Simulation summary

Q: What does PBEsol give for Al₄Au₄Na [No. 97]?
A: The density is 8.35 g cm⁻³ and the electronic DOS g(EF) is 0.21 per eV per atom.

Task: estimate the r2SCAN result for Nb₈Li₃Na₅O₂₄ [No. 146] (remark: without LO-TO splitting).
Answer: highest optical phonon frequency at Γ 913 cm-1

Q: What does a learned potential, at 300 K with vibrations, on a structure that the potential relaxed and DFT didn't give for La₄As₃ [No. 220]?
A: The V(300 K) from an ML potential including phonons is 27.57 Å³ per atom.

Q: What does LDA give for hexagonal LaCl₃ [No. 176]?
A: The TD-DFT optical penetration depth δp at λ = 30.4 nm is 72.6 nm, the TD-DFT optical penetration depth δp at λ = 58.4 nm is 8.8 nm, the TDDFT reflectance at 30.4 nm is 0.70 %, the TDDFT reflectance at 58.4 nm is 7.3 % and the ratio of the absorption depth at 30.4 nm to that at 58.4 nm is 8.2.

Task: estimate the r2SCAN+rVV10 result for ZrNF [P21/c].
Answer: pressure dependence of the mean index of refraction d⟨n⟩/dP 0.82 10⁻³ per GPa, max. stress optical coefficient (SOC) 13.38 per TPa, maximum M2 (longitudinal acoustic mode) 2.51 10⁻¹⁵ s³/kg and max. Brillouin FOM (n⁷p²/ρv) 291 10⁻⁹ m² s/kg

Task: estimate the r2SCAN result for Hf2GeP [P63/mmc].
Answer: transport spin polarization (negative if minority spins dominate) 0.0 %

Q: What does r2SCAN give for Ti₂CaSrO₆ [No. 146]?
A: The formation energy is -3.4 eV per atom.

Q: What does DD-r2SCANH with spin-orbit coupling give for ScKTe₂ [No. 166]?
A: The calculated band-gap energy is 1.6 eV.

Q: What does HSE06 give for AlGaLi₂Si₂ [No. 115]?
A: The V/N is 17 Å³ per atom.

Task: estimate the PBEsol result for Be₅Ca₄NaSi₅ [No. 187].
Answer: magnetic moment per atom 0.0 μ_B/atom

Q: What does optB86b-vdW give for PdSe₆Br₂ [No. 2]?
A: The magnetic moment per atom is 0.0 μ_B/atom.

Task: estimate the r2SCAN+rVV10 result for HgPb5Bi2 [Pmm2].
Answer: density 11.26 g cm⁻³, ΔE vs. competing phases 46 meV per atom, cohesive energy Ec 2.60 eV per atom and electronic DOS g(EF) 0.55 per eV per atom